DFT results

4H-SiC, defect pair of a hydrogen interstitial defect and substitutional nitrogen on the carbon site, 4H polytype, charge 0, Cs symmetry, local vibrational mode: the highest of 4 / r²SCAN / fraction of the mode's kinetic energy localized on the defect's H atom: 0.97 / inclination to the c axis of the motion of the hydrogen atom in the defect: 90 deg